Simulation summary

With optB88-vdW on rev-vdW-DF2 geometries, we obtain for an ordered monolayer of the thiol C6H6S (R-SH → RS* + H*, R = phenyl, H* on a surface anion) on bare α-Al2O3(0001) (remark: not checked against measurements; a small difference, which magnifies errors) a differential reaction energy per molecule from 2.56 to 3.41 molecules/nm² (negative = favorable) of -1.3 eV and a differential reaction energy per molecule from 3.41 to 5.11 molecules/nm² (negative = favorable) of -0.9 eV. Calculations on an inhibitor layer of N,N-dimethylaniline (bound by PhNMe2 → C8H10N* + ½ H2) on clean Cu(111) (simulation cell cross-section 1.48 nm²) with rev-vdW-DF2//r2SCAN+rVV10 (remark: r2SCAN+rVV10 missed its lab check on layers' densities and losses; this layer may not form) yield a reaction energy per added molecule from 0 to 0.7 per nm² of -0.14 eV and a reaction energy per added molecule from 0.7 to 1.3 per nm² of -0.05 eV. Calculations on an ordered monolayer of the alkyne C14H26 (R-C≡CH → RCC* + ½ H2, R = dodecyl) on bare TiN(100) with optB88-vdW on rev-vdW-DF2 geometries (remark: not checked against measurements; a small difference, which magnifies errors) yield a differential reaction energy per molecule from 3.20 to 3.74 molecules/nm² (negative = favorable) of -1.5 eV and a differential reaction energy per molecule from 3.74 to 4.48 molecules/nm² (negative = favorable) of -1.9 eV.